amorphous InGaZnO4 of low density (4.75 g/cm³), O atom (bonded to 2 In and 2 Zn; 3.35 Å from the defect) at interstitial H (charge -1; as a hydroxyl; nearest metals In at 2.5 Å, Zn at 2.5 Å, In at 2.8 Å, Ga at 2.9 Å and In at 3.0 Å)
functional: HSE06 on r2SCAN geometries
remark: such values missed their lab check; a learned potential made the glass; metals trap two of the electrons, and in HSE06 such forms are almost never as stable as charge +1
¹⁷O NMR quadrupolar coupling parameter C_Q: -2.04 MHz